We ran HSEsol on cubic Rh7Ag in Fm-3m, #225 (-2.4% biaxial strain in the (001) plane) and found that its volume is 13.3 Å³ per atom.